First-principles data

trigonal ordered Cd0.5Hg0.5Se (P3m1), under uniaxial strain of -1.2% in the [1-100] direction by DFT-PBE => cell parameter a 4.380 Å, c-axis length 7.219 Å, mass density 6.461 g/cm3, nearest-neighbor distance averaged over all atoms 2.692 Å, d_min(Hg–first shell) 2.702 Å, longest Hg–X distance (X = first-shell neighbor) 2.715 Å
monoclinic HgPtO2 (P21/c), under uniaxial strain of -2% in the [010] direction by SevenNet-0 (machine-learned potential) (remark: doubtful: it relaxed to a cell whose proportions differ from the given one's by over 8%) => mean atomic volume 15.5 Å^3/atom
Ba3HfTi2O9 (Amm2) by DFT-PBE (remark: doubtful: it includes the strain energy of another functional's geometry) => formation energy -3.20 eV per atom
Na2FBr (R-3m), on the lattice of Na2FCl by DFT-PBEsol (remark: without LO-TO splitting) => highest-frequency Γ mode without LO–TO splitting 259 cm⁻¹